With r2SCAN meta-GGA, we obtain for tetragonal perovskite SnTiO3 (P4mm) (remark: doubtful: two programs disagree under PBEsol) a c-axis lattice parameter of 4.578 angstrom.
With rVV10, we obtain for AgCuF₆ (R3̄) a net magnetic moment μ of 0.0 μB per atom.
With DFT (PBEsol), we obtain for Pd₂AuSn (Fm3̄m) an average DOS within approximately ±0.2 eV of the Fermi level of 0.395 states/eV per atom, a mean Fermi speed of 9.274 10⁵ m/s, a C11 of 165.8 GPa, a C12 of 166.7 GPa and a C44 of 63.49 GPa.
Calculations on K₂PbSTe (P2₁/m) (sheared by +1.2% between the [100] and [010] axes) with r2SCAN meta-GGA yield an E_strain of 0.057 meV atom⁻¹ and a shear stress of 0.039 GPa.
With r2SCAN+D4, we obtain for MgCd3S2Se2 (Fmm2) a low-frequency dielectric constant of 9.
Calculations on LaRhAl₅ (P4/mmm) with r2SCAN meta-GGA yield an average DOS within approximately ±0.2 eV of the Fermi level of 0.236 states/eV per atom.
With PET-OMat-S (machine-learned potential), we obtain for Zr₃Ni₂Ga (P4/mmm) (remark: without LO-TO splitting) a highest phonon wavenumber at q = 0 (without LO–TO splitting) of 208 cm^-1.
Calculations on SrMgAg2AlIn (C2/m) with PET-MAD-S 1.6 (machine-learned potential) yield a formation energy from the elements of -0.3 eV/atom.
With HSE06 hybrid DFT, we obtain for P₂Se₅ (diphosphorus pentaselenide) (Fdd2) a theoretical energy band gap of 2.2 eV.
Calculations on MoNbS₂Se₂ (Amm2) with HSE06+D3(BJ) yield an atomic volume of 18 Å^3/atom.
With DFT-LDA, we obtain for TiAlMoNi (Cmm2) an average DOS within approximately ±0.4 eV of the Fermi level of 0.829 states/eV per atom.
Calculations on NaAsS₂ (C2/c) with AM05 yield a harmonic mean of the directional hole effective masses of 1.153 m₀.
Calculations on AuCuAl₂Se₄ (I4̄) (sheared by +3.38% between the [100] and [001] axes) with rVV10 yield a theoretical energy band gap of 0.5 eV.
Calculations on PtSeTe (P-3m1) (-2.25% uniaxial strain along [1-100], other dimensions held) with r2SCAN+D3(BJ) yield an average DOS within approximately ±0.2 eV of the Fermi level of 0.356 states/eV per atom, an E_strain of 6.414 meV atom⁻¹ and an applied uniaxial stress (σ > 0 for tension) of -4.154 GPa.
With HSE06 hybrid DFT, we obtain for IrNi₂MgB (P4/mmm) a softest optical mode frequency at q = 0 (negative if unstable) of 112.5 cm^-1.
With r2SCAN+D3(BJ), we obtain for phase III nitrate of potash (+0.5% (101̄0) biaxial strain) an effective mass of electrons of 2.89 m₀.
Calculations on Ag₂HgSiS₄ (I4̄2m) with DFT (PBEsol) (remark: doubtful: two programs disagree under PBEsol) yield a harmonic mean of the directional hole effective masses of 0.850 m₀.
With PET-OMat-S (machine-learned potential), we obtain for Ti2In (Cmcm) (remark: without LO-TO splitting) a highest phonon wavenumber at q = 0 (without LO–TO splitting) of 254 cm^-1.
Calculations on BaPdN (P4₂/mmc) with DFT (PBEsol) yield an atomic volume of 20 Å^3/atom.
Calculations on BaCaH₂N₂ (I4₁md) with r2SCAN meta-GGA yield a largest normal-mode wavenumber at the simulation cell's Brillouin-zone center of 3343 cm^-1.
With HSE06 hybrid DFT, we obtain for Ag₂ZnSiS₄ (I4̄) an atomic volume of 21 Å^3/atom.
With r2SCAN meta-GGA, we obtain for MnRe₃Ga₄Si₄ (I4mm) (uniaxial strain ∥ [110]: -1.5%) an E_strain of 3.147 meV atom⁻¹ and an applied uniaxial stress (σ > 0 for tension) of -5.083 GPa.
With DFT (PBEsol), we obtain for MnNb2O6 (C2/m) a formation energy from the elements of -2.4 eV/atom.
With HSE06 hybrid DFT, we obtain for BaSr₂CoSi₂O₈ (P3̄m1) a net magnetic moment μ of 0.2 μB per atom.